Computed values

- PtSnI8 in C2, No. 5: r²SCAN+rVV10 formation energy -0.24 eV/atom
- Cs2NaInF6 in Fm-3m, No. 225: HSE06 hybrid DFT formation energy -2.85 eV/atom
- MnAl2SiO6 in C2: r²SCAN+U formation energy -3.00 eV/atom
- Li2NiCu5 in F222, No. 22: r2SCAN meta-GGA formation energy 0.01 eV/atom